trigonal Br6 Cs1 Sb1 Sn1 (P312, trigonal)
functional: vdW-DF-cx
E_f: -1.24 eV atom⁻¹